Calculations on La2GaAl7 (No. 115) with DFT (r2SCAN) yield a shear modulus of 26.8 GPa, a Young's modulus of 71.3 GPa, a Poisson ratio of 0.33, a density of 4.21 g/cm³, a hydrostatic bulk modulus of 70.2 GPa and a universal anisotropy index of 0.68.